Calculated properties

Within r2SCAN+rVV10, the (110) facet of LaAuCuGa2 in P4/nmm (6.5 Å thick) is found to have a density of states within about 0.2 eV of the Fermi level of 0.796 states/eV per atom.
Al substituting for Pb (site 2 of 3) in Pb3Sn2HgTe6 in Pm (1 in 6) was studied in r2SCAN+rVV10, where its density of states within about 0.4 eV of the Fermi level equals 0.233 states/eV per atom.
A neutral aluminum-on-silver antisite defect (Al_Ag) in TiCoAgAl in P4mm (32-atom supercell) was studied in AM05, where its density of states within about 0.4 eV of the Fermi level equals 0.882 states/eV per atom, its net spin moment of the cell equals 0.001 μB and its largest spin moment on one atom equals 0.000 μB.
MnGeS4 in C2/m was studied in rVV10 (remark: without LO-TO splitting), where its highest zone-center phonon equals 341 cm⁻¹.